Simulation summary

According to HSE06 on r²SCAN geometries, an In atom (bonded to 5 O; 2.68 Å from the defect) at interstitial H (charge -1; as H on metal; nearest metals Ga at 1.6 Å, In at 2.7 Å, Ga at 2.7 Å, Ga at 2.9 Å and Zn at 2.9 Å) in amorphous InGaZnO4 with a low mass density of 5.24 g cm⁻³ (remark: such values missed their lab check, which had only other elements; a learned potential made the glass; usually not the lowest form at this charge) has a quadrupole coupling C_Q of ¹¹⁵In of -402 MHz.